Simulation summary

According to DFT-PBEsol, W₃Ta₄ (space group Fmmm) (remark: doubtful: it relaxed to a cell whose proportions differ from the given one's by over 8%) has a density of states within about 0.4 eV of the Fermi energy of 0.794 states/eV per atom. At the HSE12s level, the (110) surface of CaLaCuGa (space group F-43m) (7.7 Å film) shows a calculated VBM–CBM gap of 0.00 eV.